Task: estimate the r2SCAN on r2SCAN+rVV10 geometries result for intact adsorbed MoO2Cl2 on amorphous HfO2 with 6.7 F per nm² (coverage 0.84 per nm²) (remark: one small patch, and a learned potential made the glass; the surface is metastable, as it has a lower form; at best metastable, as a reacted form is lower).
Answer: ΔE_vac (adsorbate-covered minus adsorbate-free surface) -0.54 eV

Task: estimate the r2SCAN on r2SCAN+rVV10 geometries result for reacted AlMe2Cl (split into CH3AlCl (on Cu and O) and CH3O (with O from the slab, with no bond to the surface)) on clean Cu2O(111) (surface coverage 0.81 nm⁻²) (remark: another termination may be more stable; the surface is metastable, as it has a lower form; other products may be lower).
Answer: ΔE_vac (adsorbate-covered minus adsorbate-free surface) -0.54 eV

Q: What does r2SCAN on r2SCAN+rVV10 geometries give for intact adsorbed B(OEt)3 on low-cristobalite SiO2 (101) facet terminated by single silanols at 4.9/nm² (surface coverage 0.61 nm⁻²)?
A: The ΔE_vac (adsorbate-covered minus adsorbate-free surface) is -0.74 eV.

Task: estimate the r2SCAN on r2SCAN+rVV10 geometries result for reacted N2O (split into N2 (with no bond to the surface) and O (on Si)) on Si0.5Ge0.5(100) surface with OH bound to the Si atom and H to the Ge atom of each dimer, on alternating sides of the row (surface coverage 0.82 nm⁻²) (remark: one random arrangement of the alloy; other products may be lower).
Answer: ΔE_vac (adsorbate-covered minus adsorbate-free surface) 0.17 eV